DFT results

compound	space group	system	theory	result
TiIr2Al8	Immm	-	PET-MAD-S 1.6 (machine-learned potential)	B_0 121 GPa
tetragonal ZnGeN2	I-42d	(110) surface, 4.8 Å film	SOGGA	VBM depth below vacuum 5.68 eV
orthorhombic SrPd2Al	Pmmn	(010) surface, 13.8 Å film	GGA-PBEsol	workfunction 3.72 eV
tetragonal VAgAl2	P4/mmm	(110) surface, 3.9 Å film	r²SCAN	calculated band gap 0.00 eV
La2CoNiO5	P-1	-	HSE	ΔE_f -2.54 eV atom⁻¹
L21 ScNi2Ga	-	(110) surface, 8.4 Å film	GGA-PBEsol	workfunction 3.86 eV
tetragonal FeCo5Ga4	P4/mmm	-	GGA-PBEsol	aggregate shear-wave velocity V_S 3.000 km/s; θ_D from the mean sound velocity 444.6 K
trigonal CoPbO6At	P312	-	HSE	calculated band gap 1.36 eV